C2H2KN9 in #14 was studied in r2SCAN + spin-orbit coupling, where its r2SCAN gap with SOC equals 3.87 eV.
Within DFT-r2SCAN, MgZrIn2 in #123 is found to have an imaginary part of the interband dielectric function at 3 eV of 16 and an imaginary part of the interband dielectric function at 5 eV of 13.
Within DFT-r2SCAN, Sr2Pd5Ga4 in #69 is found to have a PDOS(EF) of strontium 4d orbitals per eV per atom of Sr of 0.27, a PDOS(EF) of palladium 4d orbitals per eV per atom of Pd of 0.22, a PDOS(EF) of gallium 4s orbitals per eV per atom of Ga of 0.060 and a PDOS(EF) of gallium 4p orbitals per eV per atom of Ga of 0.51.
Within DFT-r2SCAN, Cm3NbO7 in #63 is found to have a largest sphere-integrated spin magnetisation of 6.43 μB, an average spin splitting in the highest 1 eV of occupied states of 0.008 eV, an average spin splitting within 1 eV above the conduction band minimum of 0.003 eV and a min E(other magnetic orders) − min E(altermagnetic orders) of 0.4 meV per magnetic atom.